{"compound": "1T-titanium(IV) selenide", "space_group": "P-3m1", "system": "[11-20] axis strained by +1.5%, remaining dimensions unchanged", "method": "r²SCAN+rVV10", "density of states within about 0.2 eV of the Fermi level [states/eV per atom]": 0.222, "mean Fermi velocity [10⁵ m/s]": 3.073}
{"compound": "Ru4Rh", "space_group": "I4/m", "method": "LDA", "density of states within about 0.2 eV of the Fermi level [states/eV per atom]": 0.999}
{"compound": "Co3PtGe2", "space_group": "P-6m2", "method": "PBEsol+SOC", "density of states within about 0.2 eV of the Fermi level [states/eV per atom]": 1.121, "largest spin moment on one atom [μB]": 0.801, "largest orbital moment on one atom, in size [μB]": 0.086}
{"compound": "Au8Ge", "space_group": "I4/mmm", "method": "r2SCAN", "remark": "doubtful", "density of states within about 0.2 eV of the Fermi level [states/eV per atom]": 0.292}
{"compound": "Hf2TiWVN5", "space_group": "Imm2", "method": "r2SCAN", "density of states within about 0.2 eV of the Fermi level [states/eV per atom]": 0.442}
{"compound": "SnGe2C", "space_group": "P3m1", "method": "mBEEF", "density of states within about 0.2 eV of the Fermi level [states/eV per atom]": 0.287}
{"compound": "AuRhTa", "space_group": "I4mm", "method": "PBEsol+SOC", "density of states within about 0.2 eV of the Fermi level [states/eV per atom]": 0.603}
{"compound": "AlZnY", "space_group": "P63/mmc", "system": "under biaxial strain of -3.6% in the (0001) plane, other dimensions fixed", "method": "SG4", "remark": "doubtful: the average over energy may be far from the value at the Fermi level itself, and can even change the other way", "density of states within about 0.2 eV of the Fermi level [states/eV per atom]": 0.564}
{"compound": "Ni2NpGe2", "space_group": "I4/mmm", "method": "HSE12s", "remark": "not the ground state", "density of states within about 0.2 eV of the Fermi level [states/eV per atom]": 0.422, "spin polarisation near the Fermi level [%]": 8.14, "largest spin moment on one atom [μB]": 3.155}
{"compound": "NbPt7", "space_group": "Fm-3m", "method": "PBEsol", "density of states within about 0.2 eV of the Fermi level [states/eV per atom]": 0.933}
{"compound": "PdIn5", "space_group": "P4/mmm", "system": "+1.5% uniaxial strain along [110]", "method": "optB88-vdW", "density of states within about 0.2 eV of the Fermi level [states/eV per atom]": 0.375}
{"compound": "ZnCoZr2", "space_group": "P4/mmm", "system": "in the unit cell of Ti2CoZn", "method": "r2SCAN", "density of states within about 0.2 eV of the Fermi level [states/eV per atom]": 0.684, "mean Fermi velocity [10⁵ m/s]": 3.536}